Computed values

| crystal | case | method | remark | C_Q (e²qQ/h) of ¹⁷O [MHz] |
|---|---|---|---|---|
| a-In-Ga-O (cation ratio In:Ga = 3:1) | O atom (bonded to 3 In and 1 Ga; 3.71 Å from the defect) (the lower in coupling of 2 such) at interstitial H (charge -1; as a hydroxyl; nearest metals Ga at 2.3 Å, In at 2.6 Å, In at 2.8 Å, Ga at 3.0 Å and In at 3.3 Å) | HSE06 on r²SCAN geometries | such values missed their lab check; a learned potential made the glass; the structure isn't a minimum in HSE06; it may ionize in a larger cell; metals trap two of the electrons, and in HSE06 such forms are almost never as stable as charge +1; includes a lasting rearrangement of the glass | -1.62 |